DFT results

gas-phase dissociative electron attachment e⁻ + nPrCHO → CH2CHO⁻ + C2H5, parent molecule: butanal / CCSD(T)//ωB97X-D3(BJ) (remark: not checked against measurements) / thermochemical threshold Eth(0 K): 1.69 eV
the gas-phase ion-pair formation e⁻ + RuCpMe(CO)2 → RuCpMe(CO)⁻ + CO⁺ + e⁻ / PBE0-D3(BJ)//ωB97X-D3(BJ) (remark: not checked against measurements) / thermochemical threshold Eth(0 K): 14.91 eV
gas-phase dissociative ionization e⁻ + ZrF(NMe2) → ZrF⁺ + NMe2 + 2 e⁻ / PBE0-D3(BJ)//ωB97X-D3(BJ) (remark: not checked against measurements; a ground state's spin is unsure) / thermochemical threshold Eth(0 K): 10.54 eV
gas-phase dissociative electron attachment e⁻ + BuPO3H2 → nBu⁻ + PO(OH)2, parent molecule: butylphosphonic acid / CCSD(T)//ωB97X-D3(BJ) (remark: not checked against measurements) / thermochemical threshold Eth(0 K): 3.95 eV
the gas-phase dissociative ionization e⁻ + MeCH=NH → CH3CHN + H⁺ + 2 e⁻, parent molecule: ethanimine / r²SCAN-D4//ωB97X-D3(BJ) / thermochemical threshold Eth(0 K): 17.21 eV
gas-phase dissociative ionization e⁻ + MeCH=NH → HCNH⁺ + CH3 + 2 e⁻, parent molecule: ethanimine / ωB97M-V//ωB97X-D3(BJ) / thermochemical threshold Eth(0 K): 10.88 eV
the gas-phase dissociative ionization e⁻ + RuI2(CO)2 → RuI2(CO) + CO⁺ + 2 e⁻ / r²SCAN-D4//ωB97X-D3(BJ) (remark: not checked against measurements) / thermochemical threshold Eth(0 K): 15.88 eV
the gas-phase ion-pair formation e⁻ + Y(MeCp)2 → Y(MeCp)⁺ + MeCp⁻ + e⁻ / PBE0-D3(BJ)//ωB97X-D3(BJ) (remark: not checked against measurements) / thermochemical threshold Eth(0 K): 7.86 eV
electron ionization of gaseous Mg(CF3)2 with neutral loss of Mg(CF3) to leave CF3⁺ and 2 free electrons / ωB97M-V//ωB97X-D3(BJ) (remark: not checked against measurements) / thermochemical threshold Eth(0 K): 11.78 eV
gas-phase dissociative electron attachment e⁻ + Al(tBu) → Al + tBu⁻ / ωB97M-V//ωB97X-D3(BJ) (remark: not checked against measurements) / thermochemical threshold Eth(0 K): 2.65 eV
dissociation of an isolated CHFBr molecule into CHF and Br⁻ upon capture of a free electron / PBE0-D3(BJ)//ωB97X-D3(BJ) (remark: not checked against measurements) / thermochemical threshold Eth(0 K): -0.15 eV
gas-phase dissociative electron attachment e⁻ + AlH(NEt2) → AlH⁻ + NEt2 / ωB97M-V//ωB97X-D3(BJ) (remark: not checked against measurements) / thermochemical threshold Eth(0 K): 2.19 eV